DFT results

Q: What does DFT (LDA) give for S substituting for N (site 5 of 6) in HfZr4NbN6 (P3m1) (1 in 18)?
A: The density of states N(E) averaged over approximately E_F ± 0.4 eV is 0.356 states/eV per atom.

Q: What does DFT-PBEsol give for BaCoO2(10-10) (#152) (16.4 Å film)?
A: The magnetic moment is 0.75 μB per atom.

Q: What does DFT (LDA) give for a neutral Sn-on-Pd antisite in Sr5Pd2Sn (Fmmm) (32-atom cell)?
A: The density of states N(E) averaged over approximately E_F ± 0.4 eV is 0.569 states/eV per atom.

Q: What does r²SCAN+rVV10 give for Si4CGe3(11-20) (#156) (9.2 Å film) (remark: doubtful: it includes the strain energy of another functional's geometry)?
A: The specific surface energy is 0.71 J/m².

Task: estimate the DFT (r2SCAN) result for Se(V) in trirutile WV2O6 (1 in 8).
Answer: lattice constant a 4.648 Å, lattice parameter c 8.969 Å, ⟨d⟩ from the doped site to its 6 NNs 2.080 Å and relative change in mean atomic volume 2.371 %

Q: What does DFT (LDA) give for BaSrCaAg3O6 (#8)?
A: The atomic volume is 14.3 Å³/atom.

Task: estimate the DFT-PBEsol result for AlInGa6As2Sb6 (#8).
Answer: density of states N(E) averaged over approximately E_F ± 0.4 eV 0.067 states/eV per atom and enthalpy of mixing ΔH_mix from the P3m1 end members InGa3AsSb3 and AlGa3AsSb3 -0.275 meV/atom

Q: What does DFT (r2SCAN) give for Al(Ga) in Pt2NiGa (#123) (1 in 8) (remark: doubtful)?
A: The substitution energy E_sub is -1.63 eV.

Q: What does hybrid DFT (HSE06) give for a neutral Ni-on-Mg antisite in Mg4RhNi (I422) (24-atom cell, from the pure elements) (remark: doubtful: it includes the strain energy of another functional's geometry)?
A: The E_f is 1.42 eV.

Task: estimate the DFT-PBEsol result for CoCuSn4(101) (#123) (7.2 Å film).
Answer: work function φ 4.33 eV

Q: What does DFT-PBEsol give for Zr3Ni4SiGe3 (#44)?
A: The ΔH_f is -0.83 eV/atom.

Task: estimate the HSE12s result for a (110) film of ZrTaRu (about 11 Å thick, with Fe for the outermost Ru).
Answer: calculated bandgap energy 0.00 eV

Task: estimate the r²SCAN+rVV10 result for a nanosheet of AgS2 (#69) (3 layers).
Answer: density of states N(E) averaged over approximately E_F ± 0.2 eV 0.107 states/eV per atom

Q: What does r²SCAN+SOC give for Zn(Cu) (6-fold site) in BaCu4P2 (#166) (1 in 16)?
A: The density of states N(E) averaged over approximately E_F ± 0.4 eV is 0.227 states/eV per atom.

Q: What does DFT (r2SCAN) give for Cs2VF4(100) (#139) (6.3 Å film) (remark: not the ground state)?
A: The specific surface energy is 0.44 J/m².

Task: estimate the rev-vdW-DF2 result for In2GeSTe2 (I4mm).
Answer: density of states N(E) averaged over approximately E_F ± 0.2 eV 0.475 states/eV per atom

Task: estimate the r²SCAN+D3(BJ)-ATM result for neutral Vac(Br) in BaCa2Br6 (#162) (27-atom cell, from the pure elements).
Answer: E_f 4.62 eV

Q: What does rVV10 give for Se(O) (site 2 of 4) in SrBi2O4 (#12) (1 in 16)?
A: The substitution energy E_sub is 2.36 eV.

Task: estimate the DFT (r2SCAN) result for MnAlB(010) (#12) (8.7 Å film).
Answer: magnetic moment 0.43 μB per atom

Q: What does DFT (r2SCAN) give for Hf substituting for Zr in ZrCu5 (P6/mmm) (1 in 6)?
A: The density of states N(E) averaged over approximately E_F ± 0.4 eV is 0.660 states/eV per atom.

Task: estimate the BEEF-vdW result for Ge(Ga) in PdNiGa (#129) (1 in 8).
Answer: density of states N(E) averaged over approximately E_F ± 0.4 eV 0.649 states/eV per atom

Task: estimate the PET-OMat-S (machine-learned potential) result for the (110) surface of MnRhTe (F-43m) (8.6 Å film).
Answer: specific surface energy 0.80 J/m²

Q: What does DFT-PBEsol give for a (10-10) surface slab of Pt3GeBi5 (about 11 Å thick (on the ordered crystal's own axes))?
A: The calculated bandgap energy is 0.00 eV.

Task: estimate the DFT (r2SCAN) result for Hf4CN (Cmmm).
Answer: atomic volume 15.7 Å³/atom